Formula & System & Method & Remark & Result \\
\hline
gaseous SiMe2Cl2 & name: dichlorodimethylsilane & G0W0@ωB97X-D3(BJ)//ωB97X-D3(BJ) & not checked against measurements & negative of the energy of occupied level 9 relative to vacuum, counted from the highest, degenerate levels grouped 22.9 eV; negative of the energy of occupied level 10 relative to vacuum, counted from the highest, degenerate levels grouped 23.3 eV; negative of the energy of occupied level 11 relative to vacuum, counted from the highest, degenerate levels grouped 25.0 eV; negative of the energy of occupied level 12 relative to vacuum, counted from the highest, degenerate levels grouped 25.7 eV \\
gaseous GeF2(OH)2 & name: difluorodihydroxygermane & G0W0@ωB97X-D3(BJ)//ωB97X-D3(BJ) & not checked against measurements & negative of the energy of occupied level 9 relative to vacuum, counted from the highest, degenerate levels grouped 20.7 eV; negative of the energy of occupied level 10 relative to vacuum, counted from the highest, degenerate levels grouped 32.4 eV; negative of the energy of occupied level 11 relative to vacuum, counted from the highest, degenerate levels grouped 37.1 eV \\